Computed values

O1 Sn1 [R-3] by r2SCAN => shear modulus G 10 GPa, Young's modulus 27 GPa
3R-MoTe2 by r2SCAN+rVV10 => mass density 7.53 g/cm^3, energy above the convex hull of competing phases -75 meV/atom, cohesive energy 3.97 eV atom⁻¹ [expt.: MoTe2 (P63/mmc): density 7.7 g/cm³, cohesive energy 4.05 eV per atom (heats of formation)]
Ba1 O3 V1 [P6_3/mmc] by PBEsol => B_0 131 GPa
Hf4 N5 Ta1 [I4/m] by r2SCAN => B_0 293 GPa
Al2 H2 N8 Ti5 [P-3m1] by r2SCAN => net magnetization 0.00 μ_B/atom
Sr8Ni7H24 [I4/mmm] by r2SCAN => optical transmission window width above the lowest-energy plasmon 0.00 eV, width of the spectral range with hyperbolic behavior 0.00 eV, chroma C* 17, color coordinate L* 44, a* (CIE 1976 L*a*b*) 16, CIE 1976 colour parameter b* -6
B8 Pt3 S14 [P-3] by r2SCAN+rVV10 => mass density 4.50 g/cm^3, energy above the convex hull of competing phases 31 meV/atom, cohesive energy 4.93 eV atom⁻¹
As1 Cu3 S3 [P2_13] by r2SCAN => net magnetization 0.00 μ_B/atom